Computed values

At the r2SCAN meta-GGA level, an In atom (bonded to 5 O; 3.60 Å from the defect) at an O vacancy holding one H (charge +1; as H on metal; the missing O was bonded to 1 In, 2 Ga and 1 Zn; nearest metals Ga at 1.8 Å, Zn at 2.0 Å, Ga at 2.3 Å, In at 2.6 Å and In at 3.3 Å) in amorphous 2:1:3 indium-gallium-zinc oxide (remark: not checked against measurements; a learned potential made the glass; without the cell's charged background, about 0.2 eV higher per unit of positive charge; with the core hole its sign may differ) shows an initial-state In 1s core-level binding energy shift relative to the In average in the defect-free film of 0.18 eV and an initial-state In 1s core-level binding energy shift relative to the same atom in the defect-free structure of -0.14 eV.

According to r2SCAN meta-GGA, an In atom (bonded to 5 O; 3.81 Å from the defect) at an O vacancy holding one H (charge +1; as H on metal; the missing O was bonded to 2 In, 1 Ga and 1 Zn; nearest metals Ga at 1.8 Å, In at 2.2 Å, In at 2.3 Å, Zn at 2.4 Å and In at 3.6 Å) in amorphous phase of InGaZnO4 (270 K/ps quench) (remark: not checked against measurements; a learned potential made the glass; without the cell's charged background, about 0.2 eV higher per unit of positive charge; with the core hole its sign may differ) has an initial-state In 1s core-level binding energy shift relative to the In average in the defect-free film of 0.04 eV and an initial-state In 1s core-level binding energy shift relative to the same atom in the defect-free structure of 0.10 eV.

At the r2SCAN meta-GGA level, an In atom (with a share of the trapped electrons; neighbours O at 2.09, 2.13, 2.18 and 2.41 Å; nearest metal In at 2.86 Å; 1.47 Å from the defect) at an O vacancy (charge 0; the missing O was bonded to 3 In and 1 Ga; nearest metals In at 1.5 Å, In at 1.9 Å, Ga at 2.4 Å, In at 2.8 Å and Zn at 3.2 Å) in amorphous 2:1:1 indium-gallium-zinc oxide (remark: not checked against measurements; a learned potential made the glass; includes a lasting rearrangement of the glass; with the core hole its sign may differ) shows an initial-state In 1s core-level binding energy shift relative to the In average in the defect-free film of 0.31 eV and an initial-state In 1s core-level binding energy shift relative to the same atom in the defect-free structure of 0.57 eV.

According to r2SCAN meta-GGA, an In atom (bonded to 5 O; 2.96 Å from the defect) at an O vacancy holding one H (charge -1; as H on metal; the missing O was bonded to 2 Ga and 1 Zn; nearest metals In at 1.8 Å, Zn at 2.1 Å, Ga at 2.7 Å, In at 3.0 Å and Ga at 3.1 Å) in amorphous 1:1:2 indium-gallium-zinc oxide (remark: not checked against measurements; a learned potential made the glass; it may ionize in a larger cell; metals trap two of the electrons, and in HSE06 such forms are almost never as stable as charge +1; without the cell's charged background, about 0.2 eV higher per unit of positive charge; with the core hole its sign may differ) has an initial-state In 1s core-level binding energy shift relative to the In average in the defect-free film of -0.64 eV and an initial-state In 1s core-level binding energy shift relative to the same atom in the defect-free structure of -0.12 eV.